DFT results

crystal, space group, system, theory, remark, result
ScAl3N4, "Cm, No. 8", "O on the N site, on the 2a site, fractional coordinates 0.56, 0, 0.25", r2SCAN with HSE06 band edges, further charges may be stable, (+/0) thermodynamic transition level above the valence band edge 3.92 eV; (+/0) thermodynamic transition level below the conduction band edge 1.11 eV
La3AgSiS7, "P63, No. 173", Mg on the La site, r2SCAN with HSE06 band edges, further charges may be stable, (+/-) thermodynamic transition level above the valence band edge 0.62 eV; (+/-) thermodynamic transition level below the conduction band edge 2.18 eV